Computed values

crystal & space group & case & theory & work function [eV] \\
\hline
AlZr & P-6m2 & (11-20) surface, 7.7 Å film & vdW-DF & 2.84 \\